| Formula | System | Theory | Remark | Quadrupole coupling constant C_Q(²⁷Al) [MHz] | Voronoi atomic spin population ρ [electrons] |
|---|---|---|---|---|---|
| alpha-alumina | aluminum interstitial (Al(i)), charge +2, spin 1/2, about C3 symmetry, nucleus: Al with 3 O at 1.77 Å and 1 Al at 2.25 Å, with the most spin | r2SCAN on HSE06 geometries | this charge is never the stable one | -17.6 | 0.347 |
| w-aluminum nitride | carbon replacing aluminum (CAl), charge +2, spin 1/2, about Cs symmetry, nucleus: Al with 4 N at 1.88 to 1.90 Å, 3.37 Å from the atom with the most spin | r2SCAN on HSE06 geometries | - | 1.78 | -0.001 |